DFT results

Fe2Co3Ni4 (C2/m) by r2SCAN meta-GGA => electrons per atom (filled shells, Fe 3d) 6.7, band centre from the Fermi level (filled shells, Fe 3d) -3.28 eV, electrons per atom (filled shells, Co 3d) 7.8, band centre from the Fermi level (filled shells, Co 3d) -2.74 eV, electrons per atom (filled shells, Ni 3d) 8.8, band centre from the Fermi level (filled shells, Ni 3d) -2.34 eV
CMgScZr2 (P4/mmm, no. 123) by r2SCAN meta-GGA => electrons per atom (filled shells, Sc 3d) 1.8, band centre from the Fermi level (filled shells, Sc 3d) -1.45 eV, electrons per atom (filled shells, Zr 4d) 3.1, band centre from the Fermi level (filled shells, Zr 4d) -1.61 eV, electrons per atom (filled shells, C 2p) 3.4, band centre from the Fermi level (filled shells, C 2p) -2.91 eV
Au4Ga2LaMg (R-3m, no. 166) by r2SCAN meta-GGA => electrons per atom (filled shells, Ga 4s) 1.4, band centre from the Fermi level (filled shells, Ga 4s) -6.42 eV, electrons per atom (filled shells, Ga 4p) 2.5, band centre from the Fermi level (filled shells, Ga 4p) -3.42 eV
In5Ga6Sn (C2/m) by r2SCAN meta-GGA => electrons per atom (filled shells, In 5s) 1.2, band centre from the Fermi level (filled shells, In 5s) -4.64 eV, electrons per atom (filled shells, In 5p) 1.7, band centre from the Fermi level (filled shells, In 5p) -4.18 eV, electrons per atom (filled shells, Ga 4s) 1.4, band centre from the Fermi level (filled shells, Ga 4s) -5.05 eV
BiPaS4 (C2/m, no. 12) by r2SCAN+rVV10 => electrons per atom (filled shells, S 3p) 4.4, band centre from the valence band top (filled shells, S 3p) -1.87 eV
C8H8CuN6O4 (P2_1/c, no. 14) by r2SCAN+rVV10 => electrons per atom (filled shells, Cu 3d) 9.3, band centre from the valence band top (filled shells, Cu 3d) -2.74 eV, electrons per atom (filled shells, C 2p) 2.3, band centre from the valence band top (filled shells, C 2p) -6.47 eV, electrons per atom (filled shells, O 2p) 4.2, band centre from the valence band top (filled shells, O 2p) -5.42 eV
C8H17N3O5 (P2_1, no. 4) by r2SCAN+rVV10 => electrons per atom (filled shells, C 2p) 2.6, band centre from the valence band top (filled shells, C 2p) -4.83 eV, electrons per atom (filled shells, H 1s) 0.6, band centre from the valence band top (filled shells, H 1s) -5.48 eV, electrons per atom (filled shells, O 2p) 4.8, band centre from the valence band top (filled shells, O 2p) -2.69 eV
LaZnIn4 (P21/m) by r2SCAN meta-GGA => electrons per atom (filled shells, La 5d) 2.3, band centre from the Fermi level (filled shells, La 5d) -2.32 eV, electrons per atom (filled shells, La 4f) 0.2, band centre from the Fermi level (filled shells, La 4f) -1.12 eV, electrons per atom (filled shells, Zn 3d) 9.9, band centre from the Fermi level (filled shells, Zn 3d) -8.07 eV
TaNb5Ru6 (Cmmm) by r2SCAN meta-GGA => electrons per atom (filled shells, Ta 5d) 3.7, band centre from the Fermi level (filled shells, Ta 5d) -3.70 eV, electrons per atom (filled shells, Nb 4d) 4.1, band centre from the Fermi level (filled shells, Nb 4d) -3.01 eV, electrons per atom (filled shells, Ru 4d) 7.3, band centre from the Fermi level (filled shells, Ru 4d) -3.16 eV
CH2N5Rb (Pnma, no. 62) by r2SCAN+rVV10 => electrons per atom (filled shells, Rb 4p) 6.0, band centre from the valence band top (filled shells, Rb 4p) -9.45 eV, electrons per atom (filled shells, C 2p) 2.1, band centre from the valence band top (filled shells, C 2p) -6.10 eV, electrons per atom (filled shells, N 2p) 3.6, band centre from the valence band top (filled shells, N 2p) -4.14 eV
RaCmCl5 (C2/c, no. 15) by r2SCAN+rVV10 => electrons per atom (filled shells, Cm 6d) 1.7, electrons per atom (filled shells, Cm 5f) 7.1, band centre from the valence band top (filled shells, Cm 5f) -1.62 eV, electrons per atom (filled shells, Cl 3p) 5.5, band centre from the valence band top (filled shells, Cl 3p) -1.81 eV
c-O2Zr by r2SCAN meta-GGA => electrons per atom (filled shells, Zr 4d) 1.7, band centre from the valence band top (filled shells, Zr 4d) -3.70 eV, electrons per atom (filled shells, O 2p) 4.9, band centre from the valence band top (filled shells, O 2p) -2.60 eV
Sc2MgHfRh4 (R-3m) by r2SCAN meta-GGA => electrons per atom (filled shells, Sc 3d) 1.8, band centre from the Fermi level (filled shells, Sc 3d) -2.78 eV, electrons per atom (filled shells, Hf 5d) 2.8, band centre from the Fermi level (filled shells, Hf 5d) -3.29 eV, electrons per atom (filled shells, Rh 4d) 8.5, band centre from the Fermi level (filled shells, Rh 4d) -3.00 eV
Cm(BF4)3 (P63/m) by r2SCAN meta-GGA => electrons per atom (filled shells, Cm 6d) 0.9, band centre from the valence band top (filled shells, Cm 6d) -4.58 eV, electrons per atom (filled shells, Cm 5f) 7.1, band centre from the valence band top (filled shells, Cm 5f) -0.12 eV, electrons per atom (filled shells, B 2p) 0.8, band centre from the valence band top (filled shells, B 2p) -5.43 eV
SrAg2Zn2 (I4/mmm) by r2SCAN meta-GGA => electrons per atom (filled shells, Ag 4d) 9.9, band centre from the Fermi level (filled shells, Ag 4d) -5.19 eV, electrons per atom (filled shells, Zn 3d) 10, band centre from the Fermi level (filled shells, Zn 3d) -7.55 eV
AuBe3Rh2 (P4/mmm, no. 123) by r2SCAN meta-GGA => electrons per atom (filled shells, Rh 4d) 8.3, band centre from the Fermi level (filled shells, Rh 4d) -2.83 eV, electrons per atom (filled shells, Au 5d) 9.5, band centre from the Fermi level (filled shells, Au 5d) -5.45 eV
C5H13ClN2O2S (P2_1/m, no. 11) by r2SCAN+rVV10 => electrons per atom (filled shells, C 2p) 3.0, band centre from the valence band top (filled shells, C 2p) -5.04 eV, electrons per atom (filled shells, H 1s) 0.6, band centre from the valence band top (filled shells, H 1s) -5.35 eV, electrons per atom (filled shells, O 2p) 4.8, band centre from the valence band top (filled shells, O 2p) -3.22 eV
MgXe2 (P4/nmm, no. 129) by r2SCAN+rVV10 => electrons per atom (filled shells, Xe 5p) 6.0, band centre from the Fermi level (filled shells, Xe 5p) -5.25 eV
Ba2O6RuZn (Fm-3m, no. 225) by r2SCAN meta-GGA => electrons per atom (filled shells, O 2p) 5.1, band centre from the Fermi level (filled shells, O 2p) -2.68 eV
La4SiSnTe2 (P2/m, no. 10) by r2SCAN+rVV10 => electrons per atom (filled shells, Te 5p) 4.5, band centre from the Fermi level (filled shells, Te 5p) -3.04 eV
La8Sb4Te3 (C2/m, no. 12) by r2SCAN+rVV10 => electrons per atom (filled shells, Sb 5p) 3.7, band centre from the Fermi level (filled shells, Sb 5p) -2.38 eV, electrons per atom (filled shells, Te 5s) 1.6, band centre from the Fermi level (filled shells, Te 5s) -12.04 eV, electrons per atom (filled shells, Te 5p) 4.4, band centre from the Fermi level (filled shells, Te 5p) -3.83 eV
HK3MoOS4 (Pmn2_1, no. 31) by r2SCAN+rVV10 => electrons per atom (filled shells, H 1s) 0.8, band centre from the valence band top (filled shells, H 1s) -6.41 eV, electrons per atom (filled shells, S 3p) 4.7, band centre from the valence band top (filled shells, S 3p) -1.39 eV
PtCu6Au3 (P21/m) by r2SCAN meta-GGA => electrons per atom (filled shells, Pt 5d) 9.2, band centre from the Fermi level (filled shells, Pt 5d) -3.20 eV, electrons per atom (filled shells, Cu 3d) 9.8, band centre from the Fermi level (filled shells, Cu 3d) -2.58 eV, electrons per atom (filled shells, Au 5d) 9.7, band centre from the Fermi level (filled shells, Au 5d) -4.90 eV
Co22B6Sb (Fm-3m) by r2SCAN meta-GGA => electrons per atom (filled shells, Sb 5p) 3.5, band centre from the Fermi level (filled shells, Sb 5p) -5.67 eV